{"compound": "Fm-3m Ir(100) on Fm-3m Ba2MgWO6(100)", "method": "r2SCAN+rVV10", "remark": "this method failed a lab check: work of separation", "separation work [J m-2]": 1.54}
{"compound": "P63/m Si3N4(0001) on R-3m MgAl2Se4(0001)", "method": "r2SCAN+rVV10", "separation work [J m-2]": 0.398, "shortest interatomic distance across the interface [Å]": 2.69, "dipole potential step across the interface [eV]": 1.68}